Simulation summary

compound  system  method  remark  transition level above valence band of amorphous In3GaZn2O8 (+1/-1) [eV]
interstitial H near the interface of amorphous Al2O3 on amorphous In3GaZn2O8  5.3 Å into the amorphous In3GaZn2O8 from interface 1, bonded to 1 O at charge +1, bonded to 1 In + 1 Zn at charge -1  HISS  one site in one model; one charge is only metastable; the same calculation in HSE06 missed its lab check  4.10